1. Sr2Mg2Pt2Si3Ge in C2, No. 5: r2SCAN mean bond length between the Pt site and its 8 nearest neighbours 2.808 Å